Simulation summary

crystal, symmetry, functional, remark, net spin moment [Bohr magnetons per atom]
Zn3Ni4O8, R-3m, r²SCAN+U, -, 0.00
orthorhombic CsMnSbSe3, "Cmc21, no. 36", r²SCAN+rVV10, -, 0.00
hexagonal Cs3VF5, "P63/mcm, no. 193", r²SCAN+U, -, 0.00
MnF4, C2, r²SCAN+U, the magnetic order is undecided, 0.60